With HSE06, we obtain for an N vacancy near the interface of SiO2 on Si3N4 (0.3 Å into the amorphous Si3N4 from interface 2, at a site bonded to 3 Si) (remark: one site in one model; this method missed its lab check) a Fermi level above the amorphous Si3N4 VBM at which charge states +1 and -1 have equal formation energy of 2.69 eV, a CTL (+1/-1) depth below the a-Si3N4 CBM of 1.76 eV, a Fermi level above the amorphous SiO2 VBM at which charge states +1 and -1 have equal formation energy of 5.02 eV and a CTL (+1/-1) depth below the a-SiO2 CBM of 2.45 eV.